Computed values

crystal; space group; theory; result
Ni₆SiSe₂; I4mm; DFT (r2SCAN); "nearest neighbours (Ni–Se) 2.29 Å; nearest neighbours (Ni–Si) 2.42 Å; nearest neighbours (Ni–Ni) 2.44 Å"
HgCl₂ (mercury(II) chloride); Pnma; r2SCAN+rVV10; nearest neighbours (Hg–Cl) 2.31 Å
C₂H₃N₃OS; P1̄; r2SCAN+rVV10; "nearest neighbours (H–N) 1.01 Å; nearest neighbours (C–O) 1.23 Å; nearest neighbours (C–N) 1.30 Å; nearest neighbours (C–S) 1.75 Å"
LaCu₂Si; P6₃/mmc; DFT (r2SCAN); "nearest neighbours (Cu–Si) 2.43 Å; nearest neighbours (La–Cu) 3.02 Å"
C9H11ClN4; P-1; r2SCAN+rVV10; "nearest neighbours (C–H) 1.09 Å; nearest neighbours (C–N) 1.16 Å; nearest neighbours (C–C) 1.41 Å; nearest neighbours (C–Cl) 1.73 Å"
Li₄ZnCl₆; Cc; DFT (r2SCAN); "nearest neighbours (Zn–Cl) 2.22 Å; nearest neighbours (Li–Cl) 2.40 Å"
CaRh₂Zn₉; I4₁/amd; DFT (r2SCAN); "nearest neighbours (Zn–Zn) 2.54 Å; nearest neighbours (Rh–Zn) 2.56 Å; nearest neighbours (Ca–Zn) 3.29 Å"
BaScTe3; C2/m; r2SCAN+rVV10; "nearest neighbours (Sc–Te) 2.77 Å; nearest neighbours (Te–Te) 2.84 Å; nearest neighbours (Ba–Te) 3.39 Å"
K2NiPd2O6; C2/m; r2SCAN+U; "nearest neighbours (Pd–O) 2.02 Å; nearest neighbours (Ni–O) 2.08 Å; nearest neighbours (K–O) 2.66 Å"
TiNb2O6; C2; r2SCAN+U; "nearest neighbours (Nb–O) 1.90 Å; nearest neighbours (Ti–O) 1.95 Å"
ordered Cs₀.₅Rb₀.₅CuSe; P2₁/m; r2SCAN+rVV10; "nearest neighbours (Cu–Se) 2.27 Å; nearest neighbours (Rb–Se) 3.44 Å; nearest neighbours (Cs–Se) 3.57 Å"
YIr₃Si₂; Imma; DFT (r2SCAN); "nearest neighbours (Ir–Si) 2.41 Å; nearest neighbours (Y–Ir) 3.10 Å"
TlTi2Te4; C2/m; r2SCAN+rVV10; "nearest neighbours (Ti–Te) 2.77 Å; nearest neighbours (Tl–Te) 3.41 Å"
Eu₂Os₃B₅; C2; DFT (r2SCAN); "nearest neighbours (B–B) 1.67 Å; nearest neighbours (Os–B) 1.97 Å; nearest neighbours (Eu–B) 2.71 Å"
Y₃TeBr₇; Cm; r2SCAN+rVV10; "nearest neighbours (Y–Br) 2.79 Å; nearest neighbours (Y–Te) 2.96 Å"
Ta₂PtAl; Immm; DFT (r2SCAN); "nearest neighbours (Pt–Al) 2.72 Å; nearest neighbours (Ta–Ta) 2.72 Å"
Y₄W₂Ge₃C₃; C2/c; DFT (r2SCAN); "nearest neighbours (W–C) 2.11 Å; nearest neighbours (Y–C) 2.45 Å; nearest neighbours (Ge–Ge) 2.56 Å"
VN3S2Br2; P-1; r2SCAN+rVV10; "nearest neighbours (N–S) 1.58 Å; nearest neighbours (V–N) 1.72 Å; nearest neighbours (V–Br) 2.41 Å"
Zr₂SnN; R3̄m; DFT (r2SCAN); "nearest neighbours (Zr–N) 2.28 Å; nearest neighbours (Zr–Sn) 3.10 Å"
ordered NaBa₀.₅Ca₀.₅Br₃; R3; r2SCAN+rVV10; "nearest neighbours (Na–Br) 2.86 Å; nearest neighbours (Ca–Br) 2.90 Å; nearest neighbours (Ba–Br) 3.16 Å"
TaFeRhAl; F-43m; DFT (r2SCAN); "nearest neighbours (Fe–Al) 2.63 Å; nearest neighbours (Ta–Fe) 2.63 Å; nearest neighbours (Ta–Rh) 2.63 Å"
K₃Er₂TmO₆; C2/m; DFT (r2SCAN); "nearest neighbours (Tm–O) 2.26 Å; nearest neighbours (Er–O) 2.27 Å; nearest neighbours (K–O) 2.76 Å"
Sc₅Co₄Ru; P4/mmm; DFT (r2SCAN); "nearest neighbours (Sc–Co) 2.70 Å; nearest neighbours (Sc–Ru) 2.74 Å"
Ag₂PdAuBr₆; P1; r2SCAN+rVV10; "nearest neighbours (Pd–Br) 2.45 Å; nearest neighbours (Au–Br) 2.52 Å; nearest neighbours (Ag–Br) 2.66 Å"